| Compound | Symmetry | Functional | Remark | Result |
|---|---|---|---|---|
| In2Al5As4P3 | R3m | GGA-PBEsol | - | directional harmonic mean hole mass ⟨1/m$_h$*⟩⁻¹ 0.270 m0; VRH shear modulus G 37.58 GPa; isotropic Young's modulus in the Voigt–Reuss–Hill (VRH) scheme 96.08 GPa; stiffness matrix element C11 129.2 GPa; stiffness matrix element C12 46.95 GPa |
| Na3AuO | Pm-3m | GGA-PBEsol | - | directional harmonic mean hole mass ⟨1/m$_h$*⟩⁻¹ 0.611 m0; VRH shear modulus G 21.91 GPa; isotropic Young's modulus in the Voigt–Reuss–Hill (VRH) scheme 54.34 GPa; stiffness matrix element C11 70.00 GPa; stiffness matrix element C12 17.30 GPa |
| Al$_7$N$_2$P$_5$ | R3m, No. 160 | LDA | doubtful: the gap is so narrow that the bands may be inverted | directional harmonic mean hole mass ⟨1/m$_h$*⟩⁻¹ 0.390 m0 |
| Bi$_2$CaMgRb$_2$ | P$\bar{4}$m2, No. 115 | r²SCAN+D3(BJ) | - | directional harmonic mean hole mass ⟨1/m$_h$*⟩⁻¹ 0.741 m0 |
| ordered Co$_2$AsPSe$_{0.5}$S$_{1.5}$ | P1, No. 1 | TASK | doubtful | directional harmonic mean hole mass ⟨1/m$_h$*⟩⁻¹ 0.477 m0 |
| Ba5SrTe2Se4 | C2/m | LDA | - | directional harmonic mean hole mass ⟨1/m$_h$*⟩⁻¹ 0.474 m0 |
| Mg3Zn4S7 | R3m | GGA-PBEsol | - | directional harmonic mean hole mass ⟨1/m$_h$*⟩⁻¹ 0.559 m0; VRH shear modulus G 25.01 GPa; isotropic Young's modulus in the Voigt–Reuss–Hill (VRH) scheme 66.85 GPa; stiffness matrix element C11 110.1 GPa; stiffness matrix element C12 49.75 GPa |
| Ca$_3$I$_3$P | Pmm2, No. 25 | LDA | - | directional harmonic mean hole mass ⟨1/m$_h$*⟩⁻¹ 1.054 m0 |
| Hf2ZrTiS4Se4 | P1 | rVV10 | doubtful: the gap is so narrow that the bands may be inverted | directional harmonic mean hole mass ⟨1/m$_h$*⟩⁻¹ 0.253 m0 |
| LiRbSe$_2$Zn | I$\bar{4}$m2, No. 119 | r²SCAN | doubtful | directional harmonic mean hole mass ⟨1/m$_h$*⟩⁻¹ 0.678 m0 |
| ordered Ba$_{0.5}$Sr$_{0.5}$PbBr$_4$ | P$\bar{1}$, No. 2 | vdW-DF2 | - | directional harmonic mean hole mass ⟨1/m$_h$*⟩⁻¹ 1.321 m0; energy relative to the composition-weighted average of SrPbBr$_4$ and BaPbBr$_4$ in their C2/m forms 1.581 meV per atom |
| BBiCaO$_4$ | C2/m, No. 12 | GGA-PBEsol | - | directional harmonic mean hole mass ⟨1/m$_h$*⟩⁻¹ 1.056 m0 |
| Hg2Zn4TeSSe4 | C2 | r²SCAN+D4+SOC | - | directional harmonic mean hole mass ⟨1/m$_h$*⟩⁻¹ 0.178 m0; energy relative to the composition-weighted average of HgZn$_2$SSe$_2$ and HgZn$_2$TeSe$_2$ in their Imm2 forms 0.907 meV per atom |
| AgCsTe | P4/nmm, No. 129 | r²SCAN | doubtful | directional harmonic mean hole mass ⟨1/m$_h$*⟩⁻¹ 0.576 m0 |
| K4Be4AsP3 | Imm2 | LDA | - | directional harmonic mean hole mass ⟨1/m$_h$*⟩⁻¹ 0.395 m0 |
| AuCuNa$_2$Se$_2$ | C2/m, No. 12 | GGA-PBEsol | - | directional harmonic mean hole mass ⟨1/m$_h$*⟩⁻¹ 0.775 m0 |
| SnSiO3 | R-3 | r²SCAN-L | - | directional harmonic mean hole mass ⟨1/m$_h$*⟩⁻¹ 0.528 m0 |
| Cs4SnPbSb4 | I222 | r²SCAN | - | directional harmonic mean hole mass ⟨1/m$_h$*⟩⁻¹ 0.866 m0; frequency of the highest optical mode at Γ in the computed cell 170.9 cm⁻¹; energy relative to the composition-weighted average of Cs$_2$SnSb$_2$ and Cs$_2$PbSb$_2$ in their Ibam forms 0.442 meV per atom |
| Br$_4$H$_2$KTl | I422, No. 97 | r²SCAN | - | directional harmonic mean hole mass ⟨1/m$_h$*⟩⁻¹ 0.720 m0 |
| O$_6$PbSSr | P312, No. 149 | GGA-PBEsol | - | directional harmonic mean hole mass ⟨1/m$_h$*⟩⁻¹ 4.329 m0; VRH shear modulus G 41.28 GPa; isotropic Young's modulus in the Voigt–Reuss–Hill (VRH) scheme 108.7 GPa; stiffness matrix element C11 211.6 GPa; stiffness matrix element C12 122.8 GPa |
| In2S2Se | Immm | optB88-vdW | doubtful: the gap is so narrow that the bands may be inverted | directional harmonic mean hole mass ⟨1/m$_h$*⟩⁻¹ 1.019 m0 |
| CsI$_6$LuRb$_2$ | R3, No. 146 | rev-vdW-DF2 | doubtful | directional harmonic mean hole mass ⟨1/m$_h$*⟩⁻¹ 1.031 m0 |
| ordered AlSiAs$_{0.75}$P$_{0.25}$ | Cm, No. 8 | rev-vdW-DF2 | - | directional harmonic mean hole mass ⟨1/m$_h$*⟩⁻¹ 0.251 m0 |
| Cd4Se3O | P-43m | LAK | - | directional harmonic mean hole mass ⟨1/m$_h$*⟩⁻¹ 0.201 m0; energy relative to the composition-weighted average of CdSe and CdO in their F$\bar{4}$3m forms 72.40 meV per atom |
| KNbO$_6$Sc$_2$ | R3, No. 146 | r²SCAN | doubtful | directional harmonic mean hole mass ⟨1/m$_h$*⟩⁻¹ 2.004 m0 |
| ordered K$_{0.5}$Na$_{0.25}$Li$_{0.25}$CuSe | C2/m, No. 12 | rMS-RPBEl | - | directional harmonic mean hole mass ⟨1/m$_h$*⟩⁻¹ 0.165 m0 |
| LiSe$_2$Y | P$\bar{3}$m1, No. 164 | LDA | - | directional harmonic mean hole mass ⟨1/m$_h$*⟩⁻¹ 0.395 m0 |
| CsLiTe | P$\bar{6}$m2, No. 187 | TASK | doubtful | directional harmonic mean hole mass ⟨1/m$_h$*⟩⁻¹ 1.028 m0 |
| AgCdKSe$_2$ | P2/c, No. 13 | r²SCAN | - | directional harmonic mean hole mass ⟨1/m$_h$*⟩⁻¹ 0.878 m0 |
| ordered ZnS$_{0.6}$Se$_{0.2}$Te$_{0.2}$ | Imm2, No. 44 | GGA-PBEsol | doubtful | directional harmonic mean hole mass ⟨1/m$_h$*⟩⁻¹ 0.468 m0 |
| Cu$_2$MgS$_4$Si | I$\bar{4}$2m, No. 121 | GGA-PBEsol | - | directional harmonic mean hole mass ⟨1/m$_h$*⟩⁻¹ 0.622 m0; VRH shear modulus G 29.97 GPa; isotropic Young's modulus in the Voigt–Reuss–Hill (VRH) scheme 80.35 GPa; stiffness matrix element C11 113.7 GPa; stiffness matrix element C12 76.65 GPa |
| ordered Ba$_{0.5}$Ca$_{0.5}$HOAt | Cm, No. 8 | HSE03 | - | directional harmonic mean hole mass ⟨1/m$_h$*⟩⁻¹ 0.881 m0; VRH shear modulus G 6.31 GPa; isotropic Young's modulus in the Voigt–Reuss–Hill (VRH) scheme 17.25 GPa; frequency of the highest optical mode at Γ in the computed cell 3810 cm⁻¹; energy relative to the composition-weighted average of CaHOAt and BaHOAt in their C2/m forms 14.04 meV per atom; VRH Poisson's ratio 0.367 |